DFT results

At the DFT-PBEsol level, the band of the O-H stretch of OH bonded to Si (one mode per cell) at the reacting site after the step Ta-O-H* + HfCl4 → Ta-O-HfCl3* + HCl (earlier: TaCl5 binds at O-H and loses Cl as HCl, then H2O replaces the grafted group's Cl with OH, releasing HCl (four times)) on low-cristobalite SiO$_{2}$(101) (single-silanol coverage: 4.9 nm⁻²) (in-plane cell area of 1.6 nm²) (remark: not checked against measurements; the product may have lower forms) shows an I$_{IR}$ per cell (E ⊥ surface) of 2.0 km/mol.